Computed values

Crystal & Symmetry & Method & ΔE$_{f}$ [eV per atom] \\
\hline
antiperovskite Pr$_{3}$InN & Pm$\bar{3}$m & r²SCAN+rVV10 & -1.02 \\